Calculations on H_i in a-HfO2/a-SiO2 between TiN(001) electrodes (+1.7 O/nm²) (4.0 Å from the electrode's outer plane at interface 1 (with the amorphous HfO2), in the amorphous HfO2, 8.6×10¹³ per cm²) with LAK (remark: one site in one model) yield a number of electrons the electrode gains from the defect, from Bader analysis of -0.45 and an atoms-in-molecules (AIM) net charge on the hydrogen atom of -0.55 e.